DFT results

compound	theory	shortest distance across [Å]	interface dipole [eV]
Cmce Ga(100) on Fm-3m NaI(100)	r2SCAN+rVV10	3.32	0.26
tetragonal tetrapalladium sulfide (110)/zinc-blende aluminum antimonide (110)	r2SCAN+rVV10	2.44	0.41
monoclinic Nb₂Se₃(101̄)/rhombohedral bismuth selenide (0001)	r2SCAN+rVV10	3.24	-0.05
P42/mnm SnO2(100) on P41212 SiO2(001)	r2SCAN+rVV10	1.67	-3.63